Simulation summary

| Formula | Symmetry | Case | Theory | Remark | Result |
|---|---|---|---|---|---|
| vapor-phase addition of SiH2Cl2 to the tantalum complex Ta((CH3)3CN)(N(CH3)2)3 to form Ta(SiH2ClNC(CH3)3)(N(CH3)2)3Cl | - | - | transition-state theory with Eckart tunneling on r²SCAN-D4//ωB97X-D3(BJ) | not checked against measurements; overstated, as the saddle lies below the reactants; may be far slower at low pressure | log10 of the high-pressure-limit rate constant (cm³ molecule⁻¹ s⁻¹) at 100 °C -16.9; log10 of the high-pressure-limit rate constant (cm³ molecule⁻¹ s⁻¹) at 200 °C -16.8; log10 of the high-pressure-limit rate constant (cm³ molecule⁻¹ s⁻¹) at 300 °C -16.7; log10 of the high-pressure-limit rate constant (cm³ molecule⁻¹ s⁻¹) at 400 °C -16.6 |
| beta-Si3N4 | P63/m | Rh on Si's site, charge +1, no free-carrier scattering, 1e20 defects/cm³, averaged over directions | r²SCAN + T-matrix and Boltzmann transport | this method missed its lab check on dopants that give free carriers; may not be converged in the phonon mesh; this method makes the pure crystal's conductivity far too high | κ_lat at 300 K with the defects modeled as pure mass disorder 94.5 W/(m K) |
| Si2H6 adsorbed on a bare InP(110) slab | - | molecular adsorption, coverage 0.68 nm⁻² | ωB97M-V//r²SCAN+rVV10 | the same calculation in r2SCAN+rVV10 missed its lab check | adsorption energy, defined as E(adsorbate/surface) − E(surface) − E(free adsorbate) -0.69 eV |
| Si-N bond breaking by H2O, with assistance from H3PO4, in the water-solvated Si(NH2)3-NHSi(CH3)3 cluster model of SiCN | - | 3 additional explicit water molecules, 1 M etchant, associative mechanism | ωB97M-V/SMD//B3LYP-D4 | this method missed its lab check; probably overstates the barrier, as another protonated group would leave first; another of the molecules may react from a side branch more easily; rough, as its top isn't a saddle; ωB97M-V's Si-N barriers are far below those from measured etch rates | contribution of the gas-phase electronic energy to Δ‡G at T = 25 °C 44.8 kJ/mol; ΔΔG‡_solv (continuum model, 25 °C) 26.5 kJ/mol; ΔZPE term of the free-energy barrier ΔG‡ at 25 °C -23.2 kJ/mol; thermal enthalpy contribution to the Gibbs free energy of activation at 25 °C 4.3 kJ/mol; −TΔ‡S (25 °C) -11.9 kJ/mol |
| m-zirconium(IV) oxide | - | F–La complex (F_O–La_Zr), charge +1, spin 1/2, on the O site with 3 Zr at a mean 2.09 Å, about C1 symmetry, nucleus: Zr with 7 O at 2.03 to 2.32 Å, 3.95 Å from the atom with the most spin | r²SCAN on HSE06 geometries | a lower, rearranged state exists; the isotropic part lacks core polarization; in a test radical the isotropic part was over 25% off the all-electron value | b(⁹¹Zr) (axial hf coupling, A∥ = a + 2b) -4.00 MHz |
| hexagonal 2H-MoSe2 (P63/mmc) with Se sites 2.08% occupied by I (6.7×10²⁰ dopants/cm³) | - | periodically doped bulk layered solid, neutral dopants, cell held at the pristine r2SCAN+rVV10 size and shape, no spin-orbit interaction | LAK on r²SCAN+rVV10 geometries | not checked against measurements; its carriers are neither clearly free nor bound | ΔE_VBM (doped minus undoped, host cores aligned) -0.021 eV; fraction of spectral weight preserved at the valence band edge 99 %; I character at the top of the valence band 0.2 %; exchange splitting of the valence band maximum (minority minus majority spin) 0.032 eV |
| amorphous GaZnO_x (Ga/Zn = 5/1) | - | Ga atom (bonded to 4 O; 2.48 Å from the defect) at interstitial H (charge -1; as a hydroxyl; nearest metals Ga at 2.4 Å, Ga at 2.5 Å, Ga at 2.5 Å, Ga at 2.6 Å and Zn at 2.6 Å) | HSE06 on r²SCAN geometries | such values missed their lab check; a learned potential made the glass; metals trap two of the electrons; includes a lasting rearrangement of the glass; the sign means little, as η is near 1 | ⁷¹Ga quadrupole coupling C_Q (eQV_zz/h) 13.4 MHz |
| the aqueous oxidation of the Si-Ge bond of SiH(GeH3)(OH)-GeH3 (a cluster model of SiGe) by peracetic acid with HF | - | 3 further explicit waters, etchant at 1 mol/L, its parts already together, multistep oxidation | ωB97M-V/SMD//B3LYP-D4 | this method missed its lab check; the change with temperature is unreliable; ωB97M-V's barriers for Ge and SiGe are far above those from measured etch rates | ΔG‡ at 80 °C (maximum rise in G from the reactants or any prior minimum) 92.7 kJ/mol; log10 of the pseudo-first-order Eyring rate constant per bond in s⁻¹ at 80 °C and 1 mol/L preassociated etchant -0.8 |